Computed values

Compound & Symmetry & Case & Functional & Computed minimum direct band gap [eV] \\
\hline
ordered W$_{0.75}$Mo$_{0.25}$Se$_{2}$ & #187 & +1.5% uniaxial strain along [1-100], other dimensions held & rev-vdW-DF2 & 1.173 \\